BEEF-vdW, on RPBE's structures run on tetragonal RhBi2 (space group #139), (001) surface, slab: large finished: BEEF-vdW adsorption energy of OH = 0.66 eV, BEEF-vdW adsorption energy of OOH = 3.73 eV, ΔΔE_ads(OH − OOH) calculated with BEEF-vdW = -3.07 eV
BEEF-vdW, on RPBE's structures run on orthorhombic Pd2AgAu3 (space group #38), (100) surface, slab: large finished: BEEF-vdW adsorption energy of OH = 1.14 eV, BEEF-vdW adsorption energy of OOH = 4.05 eV, ΔΔE_ads(OH − OOH) calculated with BEEF-vdW = -2.91 eV